First-principles data

crystal & symmetry & case & method & result \\
\hline
Ni$_2$HfSi$_2$ & I4/mmm & (001)-plane biaxial strain: -1.2% & PBE & lattice constant a 3.708 Å; lattice constant c 9.811 Å; density 8.668 g/cm³; mean distance to the nearest neighbour 2.384 Å; shortest distance from Si to its first shell of neighbours 2.264 Å; longest distance from Si to its first shell of neighbours 2.305 Å \\
TiTaHfO$_6$ & Imm2 & - & r2SCAN & volume 10.2 Å³ per atom \\